1. Y$_3$Mg$_4$Ag (space group P4/mmm, no. 123): r2SCAN meta-GGA bare plasma frequency ω$_{pl}$ 3.10 eV, r.m.s. Fermi speed 3.68 ×10⁵ m/s, electrical resistivity times electron MFP 21.4 ×10⁻¹⁶ Ω m², minimum plasma energy ħω_p 2.87 eV, largest intraband plasma frequency 3.21 eV, ρλ product along the best axis 21.2 ×10⁻¹⁶ Ω m²